Calculated properties

r²SCAN run on OsB (P-6m2) finished: net magnetic moment μ = 0.0 μB per atom